First-principles data

When the reaction SiH3CH3(g) → SiH3* + CH3* (dissociative adsorption) at two top atoms that surface each other across a trough (bare Si and bare Si) on otherwise H-passivated Si(110) surface (cell cross-section 1.25 nm² parallel to the surface) is calculated with r2SCAN+rVV10, the Si-Si bond length of the newly formed bond in the product is 2.35 Å and the d(C-Si) of the new bond, product is 1.89 Å.